| crystal | symmetry | system | functional | remark | isotropic ³⁵Cl hyperfine coupling a [MHz] | axial ³⁵Cl hyperfine coupling b (A∥ = a + 2b) [MHz] |
|---|---|---|---|---|---|---|
| 4H-carborundum | P63mc, hexagonal | nearest-neighbor Cl_C–B_Si pair, 4H polytype, charge +1, spin 1/2, on the hexagonal site of C and the quasi-cubic site of Si, about C1 symmetry, nucleus: Cl with 3 Si at 2.20 to 2.48 Å and 1 B at 2.36 Å, part of the defect, 2.48 Å from the atom with the most spin | PBEsol on HSE06 geometries | the isotropic part lacks core polarization; in a test radical the isotropic part was over 25% off the all-electron value | 69.8 | 1.61 |
| α-aluminum(III) oxide | R-3c, rhombohedral | nearest-neighbor Y_Al–Cl_O pair, charge 0, spin 1/2, about C1 symmetry, nucleus: Cl with 3 Al at 2.12 to 2.24 Å and 1 Y at 2.44 Å, part of the defect, 2.44 Å from the atom with the most spin | PBEsol on HSE06 geometries | this charge is never the stable one; the isotropic part lacks core polarization; in a test radical the isotropic part was over 25% off the all-electron value | 42.8 | -0.60 |